Computed values

Within PBEsol, Fe₂Rh₄SnPb in Cmmm is found to have an energy of mixing ΔE_mix (reference states: FeRh₂Sn and FeRh₂Pb, both in space group I4/mmm) of 2.097 meV atom⁻¹, a Voigt-Reuss-Hill Poisson ratio ν_VRH of 0.345, a longitudinal wave velocity of the polycrystalline aggregate of 4.913 km s⁻¹, a vt (polycrystal) of 2.389 km s⁻¹ and a Debye temperature ΘD from the average sound velocity of 324.4 K.